Computed values

Within HSEsol, Ta2W2Mo (R-3m, #166) is found to have an average DOS within approximately ±0.4 eV of the Fermi level of 0.468 states/eV per atom. Within HSE12s, a TaPt(101) slab (P4/mmm, #123) (film thickness 13.8 Å) is found to have a work function Φ of 4.90 eV. Within PBEsol, TaS2 (R-3m) is found to have an average DOS within approximately ±0.4 eV of the Fermi level of 0.448 states/eV per atom. Mg4Zr4ZnCd (Cmmm, #65) was studied in PBEsol, where its formation energy from the elements equals -0.06 eV per atom.